First-principles data

α-cristobalite-like CO2 [P41212], +0.5% uniaxial strain along [001]; DFT (PBE); lattice parameter along the a axis 4.072 Å; c 5.683 Å; density 3.102 g/cm³; mean distance to the closest neighbouring atom 1.381 Å; minimum distance from C to its nearest neighbors 1.381 Å; distance from carbon to the furthest atom in its first coordination sphere 1.431 Å; vs observed: unstrained CO2 (cubic, Pa-3): density 1.56 g/cm³ (194 K)
ordered In0.5Ga0.5Se [I222], -1% biaxial strain in the (001) plane; DFT (PBE); lattice parameter along the a axis 6.552 Å; b 7.914 Å; c 8.149 Å; density 5.383 g/cm³; mean distance to the closest neighbouring atom 2.688 Å; minimum distance from In to its nearest neighbors 2.635 Å
YGe2SbTe5 [P3m1]; rev-vdW-DF2; lattice parameter along the a axis 4.276 Å; c 17.22 Å; density 6.055 g/cm³; mean distance to the closest neighbouring atom 2.979 Å
MoW3GeSi7 [Imm2]; DFT (PBEsol); lattice parameter along the a axis 4.551 Å; b 9.104 Å; c 7.867 Å; density 9.341 g/cm³; mean distance to the closest neighbouring atom 2.588 Å; minimum distance from W to its nearest neighbors 2.587 Å